Calculated properties

1. double perovskite MgLa₂GeO₆: HSE06 theoretical band gap 6.1 eV
2. Tl₃TeBr (space group No. 12), +3% (100) biaxial strain, out-of-plane dimension fixed: PBEsol theoretical band gap 0.4 eV
3. BiAuOSe (space group No. 67), constrained to the YAuOSe lattice: HSE03 theoretical band gap 0.2 eV
4. InGa₄NAs₄ (space group No. 160): PBEsol theoretical band gap 0.0 eV